1. SrAgSn₃ (I4mm): PBEsol (remark: without LO-TO splitting) ω_max(Γ) 178 cm^-1